First-principles data

near-interface V_Si at SiO2/relaxed Si0.5Ge0.5(001), 1.8 Å into the Si0.5Ge0.5 from interface 2, at a site bonded to 1 Ge + 1 O + 2 Si
functional: HISS
remark: one site in one model; the defect moves or rebonds away from this site; includes a wider rearrangement of the stack; not converged with the cell's size; the same calculation in HSE06 missed its lab check
Hubbard U of the defect level, U_eff, with q = +1 as the middle charge state: 0.64 eV
Hubbard U of the defect level, U_eff, with q = 0 as the middle charge state: 0.04 eV

C_Si defect near the polar-face SiO2/4H-SiC interface, 2.3 Å into the amorphous SiO2 from interface 2, the C face, (000-1), of 4H-SiC against SiO2, at a site bonded to 4 O
functional: TASK
remark: one site in one model; includes a wider rearrangement of the stack; involves a charge that breaks a bond of the interface's own; not converged with the cell's size; the same calculation in HSE06 missed its lab check
Hubbard U of the defect level, U_eff, with q = 0 as the middle charge state: 1.33 eV
Hubbard U of the defect level, U_eff, with q = -1 as the middle charge state: 0.66 eV

interstitial H near the interfaces of the ZrO2/SiO2/Si(001) structure, 0.3 Å into the amorphous SiO2 from interface 4, the lower (001) face of Si against SiO2, bonded to 1 O at charge +1, bonded to 1 Si at charge -1
functional: TASK
remark: one site in one model; its depth differs with its charge; the same calculation in HSE06 missed its lab check
Hubbard U of the defect level, U_eff, with q = 0 as the middle charge state: -1.18 eV

Zn on Hf's site near the interface of amorphous HfO2 on amorphous InGa3Zn2O8, 2.5 Å into the amorphous HfO2 from interface 2, at a site bonded to 6 O
functional: DFT-r2SCAN
remark: one site in one model; includes a wider rearrangement of the stack; involves a charge at which the stack's own anions bond to each other; the same calculation in HSE06 missed its lab check
Hubbard U of the defect level, U_eff, with q = +2 as the middle charge state: 0.51 eV

interstitial H near the interface of Al2O3 on cation-terminated In0.5Ga0.5As(001), 0.1 Å into the amorphous Al2O3 from interface 1, the upper cation-terminated (001) face of In0.5Ga0.5As against Al2O3, bonded to 1 O at charge +1, bonded to 1 O at charge -1
functional: TASK
remark: one site in one model; the H stays a proton, with its electrons on the stack's own atoms; the same calculation in HSE06 missed its lab check
Hubbard U of the defect level, U_eff, with q = 0 as the middle charge state: -0.27 eV

Cu_In defect near the interface between amorphous HfO2 and the amorphous In3GaZn2O8 beneath it, 0.6 Å into the amorphous In3GaZn2O8 from interface 2, at a site bonded to 6 O
functional: DFT-r2SCAN
remark: one site in one model; includes a wider rearrangement of the stack; involves a charge at which the stack's own anions bond to each other; not converged with the cell's size
Hubbard U of the defect level, U_eff, with q = 0 as the middle charge state: 1.44 eV

near-interfacial H_i defect in the a-HfO2/single-layer WSe2 heterostructure, 0.4 Å into the monolayer WSe2 from interface 2, bonded to 1 O at charge +1, bonded to 1 Hf at charge -1
functional: r2SCAN+rVV10
remark: one site in one model; its depth differs with its charge; the same calculation in HSE06 missed its lab check
Hubbard U of the defect level, U_eff, with q = 0 as the middle charge state: -2.57 eV

V_O near the a-Al2O3/bixbyite-In2O3(001) interface, 2.5 Å into the bixbyite In2O3 from interface 2, at a site bonded to 4 In
functional: DFT-HSE06
remark: one site in one model; this method missed its lab check
Hubbard U of the defect level, U_eff, with q = +1 as the middle charge state: 0.06 eV

As substituting for Ga near the interface of HfO2 on GaAs(110), 1.1 Å into the GaAs from interface 2, the lower (110) face of GaAs against HfO2, at a site bonded to 3 As + 1 O
functional: HISS
remark: one site in one model; the same calculation in HSE06 missed its lab check
Hubbard U of the defect level, U_eff, with q = +1 as the middle charge state: -0.41 eV

an O vacancy near the interface of amorphous Al2O3 on ZnO(11-20), 5.5 Å into the ZnO from interface 1, at a site bonded to 4 Zn
functional: DFT-r2SCAN
remark: one site in one model; the same calculation in HSE06 missed its lab check
Hubbard U of the defect level, U_eff, with q = +1 as the middle charge state: -0.55 eV

a Ga vacancy near the interface of pseudomorphic Al0.25Ga0.75N on GaN(0001), 1.6 Å into the GaN from interface 2, the N face, (000-1), of GaN against Al0.25Ga0.75N, at a site bonded to 4 N
functional: DFT-HSE06
remark: one site in one model; the defect moves or rebonds away from this site; this method missed its lab check
Hubbard U of the defect level, U_eff, with q = +3 as the middle charge state: 0.96 eV

interstitial In near the interface of amorphous HfO2 on amorphous InGaZn4O7, 0.4 Å into the amorphous HfO2 from interface 1, bonded to 4 O at charge +3, bonded to 3 O at charge +1
functional: DFT-r2SCAN
remark: one site in one model; includes a wider rearrangement of the stack; the defect moves or rebonds away from this site; not converged with the cell's size; its depth differs with its charge; the same calculation in HSE06 missed its lab check
Hubbard U of the defect level, U_eff, with q = +2 as the middle charge state: -1.25 eV

interstitial oxygen near the interface between amorphous Al2O3 and the underlying amorphous In3GaZn2O8, 2.4 Å into the amorphous In3GaZn2O8 from interface 1, bonded to 2 Ga + 1 O at charge +2, bonded to 2 Ga + 1 Zn at charge -2
functional: HISS
remark: one site in one model; the defect moves or rebonds away from this site; not converged with the cell's size; its depth differs with its charge; the same calculation in HSE06 missed its lab check
Hubbard U of the defect level, U_eff, with q = -1 as the middle charge state: -1.66 eV

a Ga vacancy near the interface of pseudomorphic Al0.5Ga0.5N on GaN(0001), 1.0 Å into the Al0.5Ga0.5N from interface 2, the N face, (000-1), of GaN against Al0.5Ga0.5N, at a site bonded to 4 N
functional: DFT-HSE06
remark: one site in one model; the defect moves or rebonds away from this site; a broken-symmetry spin state; this method missed its lab check
Hubbard U of the defect level, U_eff, with q = +2 as the middle charge state: -0.64 eV
Hubbard U of the defect level, U_eff, with q = +1 as the middle charge state: 0.31 eV

Si on Hf's site near the interface of monoclinic HfO2(001) on amorphous SiO2, 0.4 Å into the monoclinic HfO2 from interface 2, at a site bonded to 7 O
functional: TASK
remark: one site in one model; includes a wider rearrangement of the stack; not converged with the cell's size; the same calculation in HSE06 missed its lab check
Hubbard U of the defect level, U_eff, with q = -1 as the middle charge state: -0.23 eV

N dopant at the O site of amorphous In-Zn-O with cation ratio In:Zn = 1:2, mean over sites
functional: HSE06 (relaxed in HSE06)
remark: a learned potential made the glass; not checked against measurements, and a related check on crystals missed
defect correlation energy U_eff: -0.18 eV

Si interstitial near the SiO2/Si3N4 interface, 6.6 Å into the amorphous Si3N4 from interface 2, bonded to 4 N at charge +4, bonded to 1 H + 2 N + 1 Si at charge -2
functional: DFT-r2SCAN
remark: one site in one model; includes a wider rearrangement of the stack; its rebonding leaves an atom further out short of a bond; the defect moves or rebonds away from this site; not converged with the cell's size; its depth differs with its charge; the same calculation in HSE06 missed its lab check
Hubbard U of the defect level, U_eff, with q = 0 as the middle charge state: 1.57 eV

interstitial O2 in amorphous In-Zn-O (In:Zn = 2:1), mean over sites beside voids
functional: DFT-r2SCAN
remark: a learned potential made the glass; not checked against measurements, and a related check on crystals missed
defect correlation energy U_eff: 0.22 eV

an N vacancy near the interface of Si3N4 on the polar faces of Al0.25Ga0.75N, 5.0 Å into the amorphous Si3N4 from interface 1, the metal face, (0001), of Al0.25Ga0.75N against Si3N4, at a site bonded to 3 Si
functional: TASK
remark: one site in one model; includes a wider rearrangement of the stack; the carrier is trapped on other atoms nearby; the same calculation in HSE06 missed its lab check
Hubbard U of the defect level, U_eff, with q = +1 as the middle charge state: 2.01 eV

N on O's site near the interface of amorphous Al2O3 on amorphous InGaZnO4, 6.6 Å into the amorphous InGaZnO4 from interface 2, at a site bonded to 2 Ga + 1 In + 1 Zn
functional: HISS
remark: one site in one model; includes a wider rearrangement of the stack; not converged with the cell's size; its depth differs with its charge; the same calculation in HSE06 missed its lab check
Hubbard U of the defect level, U_eff, with q = 0 as the middle charge state: -1.15 eV

Ga_Si defect near the interface between amorphous SiO2 and the amorphous InGaZnO4 beneath it, 1.0 Å into the amorphous SiO2 from interface 2, at a site bonded to 4 O
functional: DFT-HSE06
remark: one site in one model; involves a charge at which the stack's own anions bond to each other; this method missed its lab check
Hubbard U of the defect level, U_eff, with q = 0 as the middle charge state: -0.94 eV

single germanium vacancy near the boundary between SiO2 and (110) Si0.75Ge0.25 pseudomorphically strained to silicon, 2.6 Å into the Si0.75Ge0.25 from interface 2, at a site bonded to 4 Si
functional: HISS
remark: one site in one model; includes a wider rearrangement of the stack; the defect moves or rebonds away from this site; not converged with the cell's size; the same calculation in HSE06 missed its lab check
Hubbard U of the defect level, U_eff, with q = -1 as the middle charge state: 0.32 eV

vacant oxygen site near the boundary between the Al2O3 overlayer and indium-terminated InAs(001), 4.5 Å into the amorphous Al2O3 from interface 2, the lower cation-terminated (001) face of InAs against Al2O3, at a site bonded to 3 Al
functional: HISS
remark: one site in one model; includes a wider rearrangement of the stack; a nearby site is lower; a lower state of another sort isn't counted; a lower structure may be missing; the same calculation in HSE06 missed its lab check
Hubbard U of the defect level, U_eff, with q = +1 as the middle charge state: -2.59 eV

interstitial hydrogen near the interface between amorphous La2O3 and the underlying amorphous SiO2, 4.0 Å into the amorphous La2O3 from interface 1, bonded to 1 O at charge +2, bonded to 2 La at charge -1
functional: DFT-HSE06
remark: one site in one model; the H stays a proton, with its electrons on the stack's own atoms; a charge may be bound only by the small cell; its depth differs with its charge; this method missed its lab check
Hubbard U of the defect level, U_eff, with q = 0 as the middle charge state: -1.78 eV